Computed values

We ran r2SCAN ΔSCF on a Mg atom occupying a Hf lattice site paired with an O vacancy in monoclinic HfO₂ [P2₁/c] (charge 0, on the O site with 3 Hf at 2.04 to 2.14 Å, atom: Hf with 6 O at 2.02 to 2.15 Å, 2.3 Å from the defect) (remark: such values missed their lab check, which had only other elements; the frozen core may make Hf's shifts 10 to 20% too large) and found that its Hf 4f core-level shift (CLS) referenced to the ideal bulk crystal is 0.25 eV, its Hf 4f BE shift due to initial-state effects, relative to the perfect lattice is 0.23 eV and its core-hole screening component of the hafnium 4f XPS chemical shift vs. the defect-free crystal is 0.02 eV.